Simulation summary

Within revTPSS, hexagonal ZnLaSi (space group P-6m2, hexagonal) is found to have a density of states within about 0.2 eV of the Fermi level of 0.854 states/eV per atom and a mean Fermi velocity of 2.995 10⁵ m/s.